Calculated properties

With r2SCAN, we obtain for Cr2Ga3Si [P2] a ΔEf of -0.06 eV per atom. With r²SCAN+D4, we obtain for a S(3-1-21) slab [R-3, No. 148] a surface energy of 0.16 J m-2. Calculations on Ir2SiO6 [P21] with r2SCAN yield a volume per atom of 10.9 A^3/atom. With r²SCAN+U+rVV10, we obtain for CaCu2MnO12Tc4 [Immm, No. 71] a net magnetization μ₀M with unconstrained spin directions of 0.14 T and a net moment per magnetic atom from an unconstrained noncollinear calculation of 0.35 μB. Calculations on GaMoSbSe5 [P1, No. 1] with r²SCAN+rVV10 yield a density of 5.74 g/cm^3, a formation energy ΔEcp relative to the most competing phases of 39 meV atom⁻¹ and a cohesive energy (E_coh) of 3.72 eV per atom. With r²SCAN+rVV10, we obtain for YAu4P2F [Pm] a net magnetic moment μ of 0.00 μ_B/atom. Calculations on ZnPdV2O6 [C2/m] with r²SCAN+U (remark: the magnetic order is undecided) yield a largest atom-resolved magnetic moment of 0.87 μB, a saturation magnetization of 0.21 T, a magnitude of the spin polarization at the Fermi level of 43 % and a min(E_non-FM) − EFM of 0.0 meV per magnetic atom. Calculations on BrF3NaSb [R32, No. 155] with r2SCAN yield a ΔEf of -2.22 eV per atom. With r²SCAN+rVV10, we obtain for InKS10Sn4 [C2/m, No. 12] a ΔEf of -0.69 eV per atom. Calculations on AlBaLaO8Sc2Sr [Pc, No. 7] with r2SCAN yield a K0 of 131 GPa. With r2SCAN, we obtain for K11O16P4Rb3Se3 [P1, No. 1] (temperature: 300, doping: 20) a Nv*K* for holes (p = 10²⁰ cm⁻³, T = 300 K) of 0.7, a p-type power factor maximised over carrier concentration at 300 K for a 10 fs scattering time of 5.3 μW/(cm K²), a maximum p-type power factor along the best axis at 300 K (τ = 10 fs) of 15.8 μW/(cm K²) and a p-type power factor anisotropy at 300 K (best-axis peak over worst-axis value at the same doping) of 1000. Calculations on the (221) surface of LiBaLaIrO6 [F-43m] with r2SCAN (remark: perhaps lowered by a distortion) yield a surface energy of 0.81 J m-2.